First-principles data

When CsKRb3F5 (space group Cm) is calculated with r2SCAN, the ε_s is 6.7.